Computed values

At the DFT (LDA) level, Ti₃HfCa₂Ba₂O₁₂ (space group P4̄, #81) shows a formation energy per atom of -3.57 eV per atom.

At the PET-MAD-S 1.6+D3(BJ) (machine-learned potential) level, In4AlP3Sb2 (space group R3m) shows a formation energy per atom of -0.28 eV per atom.

According to PET-OMat-S (machine-learned potential), GeSi₂N₄ (space group Cc, #9) has a formation energy per atom of -0.72 eV per atom.

According to DFT-r2SCAN, lithium fluoride has a formation energy per atom of -3.17 eV per atom. Experimentally, it has a formation enthalpy of -146.3 kcal/mol, or -3.172 eV/atom (rock-salt).

At the DFT-PBEsol level, monoclinic cobalt monogermanide shows a formation energy per atom of -0.29 eV per atom.

At the optB88-vdW level, ZrSiC₂ (space group R3m, #160) (remark: doubtful: it includes the strain energy of another functional's geometry) shows a formation energy per atom of -0.09 eV per atom.

At the DFT-PBEsol level, NbTaNa₂O₆ (space group R3, #146) shows a formation energy per atom of -2.67 eV per atom.

According to DFT-PBE, In5P3As2 (space group Imm2) has a formation energy per atom of -0.25 eV per atom.

According to DFT (LDA), a two-dimensional structure of In₂TeSe (remark: doubtful: it includes the strain energy of another functional's geometry) has a formation energy per atom of -0.31 eV per atom.

At the DFT-PBEsol level, AlGa₂InSb₄ (space group P3m1, #156) shows a formation energy per atom of -0.08 eV per atom.

According to MS2, Ge₂STe (space group Cm, #8) (remark: doubtful: it includes the strain energy of another functional's geometry) has a formation energy per atom of -0.11 eV per atom.

At the revPBE level, InAl₃N₄ (space group Pmmm, #47) shows a formation energy per atom of -0.73 eV per atom.

According to SevenNet-0 (machine-learned potential), TaYSe₂S₄ (space group Pm, #6) (remark: doubtful: it includes the strain energy of another functional's geometry) has a formation energy per atom of -0.94 eV per atom.

At the MACE-MPA-0 (machine-learned potential) level, Co3PtGeSi3 (space group R3) shows a formation energy per atom of -0.43 eV per atom.

At the DFT-PBE level, IrRu₃ (space group Imm2, #44) (remark: doubtful: it includes the strain energy of another functional's geometry) shows a formation energy per atom of -0.03 eV per atom.

According to vdW-DF-C09, CuNa₂F₄ (space group P2₁/c, #14) has a formation energy per atom of -2.40 eV per atom.